| crystal | space group | method | mass density [g/cc] | atomisation energy per atom [eV/atom] | density of states at the Fermi energy [per eV per atom] |
|---|---|---|---|---|---|
| MgIr | Pm-3m, cubic | r²SCAN | 12.22 | 4.71 | 0.75 |